Simulation summary

crystal; symmetry; system; functional; remark; result
Pd at the Mo(110)/TiN(111) coincidence interface with Ti-terminated TiN; -; areal solute density 1/0.98 nm⁻², commensurate 14:13 surface cells, θ = 0.8°, ε(TiN) = 0.2%, -2.7%; r²SCAN; "not checked against measurements; an idealized interface, with no sites tried inside the TiN"; solute segregation energy to the free TiN fracture surface relative to a substitutional site in bulk Mo (negative if bound) -1.58 eV
O vacancy close to the GaN(11̄00)/SiO₂ interface; -; 0.7 Å into the amorphous SiO2 from interface 1, total charge 0, reaction: the O vacancy + H2 → 2 H on its cations; HSE06; "one path at one site in one model; an end point may not be fully relaxed; the end differs between HSE06 and r2SCAN; not checked against measurements"; E_FS relative to neutral site + H₂(g) 1.03 eV
InP(110) clean surface; -; reaction TiCl4 → TiCl3* + Cl* (dissociative adsorption), 1.47 nm² slab cell; r²SCAN+rVV10; not checked against measurements; "precursor-state adsorption energy before reaction (negative = bound) -1.24 eV; reaction energy ΔE, separated reactants → product -1.29 eV"
amorphous oxide of In and Zn in the atomic ratio 1:2; -; Zn atom (bonded to 4 O at 1.96 to 2.02 Å), melt-quench model no. 3, without defects; HSE06 on r²SCAN geometries; "such values missed their lab check; a learned potential made the glass; the sign means little, as η is near 1"; C_Q(⁶⁷Zn) 11.5 MHz
3C-SiC; F-43m; interstitial Si, net spin 1 μB at charge +1 and 0 μB at charge 0; HISS; "one charge is never the lowest (negative U); such values missed their lab check"; "vertical luminescence energy for conduction-band electron capture, initial defect charge +1 0.52 eV; vertical photoionisation energy for electron release from charge state 0 1.22 eV; E_em^vert (h⁺ capture, initial q = 0) 1.54 eV; vertical photoionization energy for hole emission from charge state +1 2.23 eV"
ZrSi2; Cmcm; Ar trapped at a vacancy of Si, the lowest of the inequivalent Si sites; PBEsol on rescaled r²SCAN geometries; "not checked against measurements; includes the vacancy's move to another kind of site"; "log₁₀ c_v for 50% Ar trapping at 100 °C (c_v in vacancies per host atom) -52.1; log₁₀ c_v for 50% Ar trapping at 400 °C (c_v in vacancies per host atom) -29.1; log₁₀ c_v for 50% Ar trapping at 800 °C (c_v in vacancies per host atom) -18.4"
vitreous In₂O₃; -; reaction In-O + NH3 → In-NH2 + H-O of one molecule with one In-O bond, single representative site, r(In–O) = 2.16 Å, 6 O on the attacked In, 4 In on the leaving O, angles to the bond 100°/110°/127°; PBE0-D3(BJ) on r²SCAN+rVV10 geometries; "the same calculation in r2SCAN+rVV10 missed its lab check on reaction energies; a learned potential made the glass; other bonds change too; the search is unsure in glasses with a metal"; energy of the product minus that of the free molecule plus the empty glass 1.52 eV
the gas-phase protolysis RhHF5 + H2 → RhH2F4 + HF; -; -; CCSD(T)//ωB97X-D3(BJ); "the same calculation in ωB97M-V missed its lab check on transition metals' reaction enthalpies; a large T1 diagnostic; a species has a lower, rearranged form; a species is a high-lying quartet, not what would really form"; ΔH_r(T = 298 K) -113.5 kJ/mol
CH₂NCCH* on Al/Cu-terminated η2-CuAl(001), Miller indices in the b < c < a setting; -; -; optB88-vdW//rev-vdW-DF2; the same calculation in rev-vdW-DF2 missed its lab check; "adsorption energy, with more negative values meaning stronger binding -3.62 eV; formation energy (gas-phase references: CH₄, NH₃, H₂) 3.51 eV"
amorphous In-Ga oxide (In:Ga = 1:1); -; "O atom (neighbours Ga at 1.98 Å (which has 5 O), In at 2.03 Å (4 O), In at 2.16 Å (5 O); 2.78 Å from the defect) at an O vacancy (charge +2; the missing O was bonded to 1 In and 2 Ga; nearest metals In at 2.4 Å, Ga at 2.9 Å, In at 3.3 Å, Ga at 3.4 Å and Ga at 3.5 Å)"; LAK ΔSCF on r²SCAN geometries; "not checked against measurements; a learned potential made the glass; includes a lasting rearrangement of the glass; without the cell's charged background, about 0.2 eV higher per unit of positive charge"; O 1s core-level binding energy shift relative to the O average in the defect-free film 0.03 eV
rutile stannic oxide; -; Hg dopant on a Sn site, charge 0, spin 1, about D2h symmetry, nucleus: Sn with 6 O at 2.04 to 2.07 Å, 3.23 Å from the atom with the most spin, mean of 2 alike; PBEsol on HSE06 geometries; -; net unpaired spin inside the atomic Voronoi polyhedron 0.000 electrons
O vacancy close to the GaN(0001)/Al₂SiO₅ interface; -; 0.8 Å into the amorphous Al2SiO5 from interface 1, the Ga face, (0001), of GaN against Al2SiO5, total charge +2, reaction: H in the O vacancy + H on a nearby anion → the vacancy + H2; HSE06 + transition-state theory with a kT/h prefactor; "one path at one site in one model; not checked against measurements"; "log10 of the reverse-reaction rate per second with zero-point vibrational energy correction, 125 °C 8.6; log10 of the reverse-reaction rate per second with zero-point vibrational energy correction, 400 °C 10.6"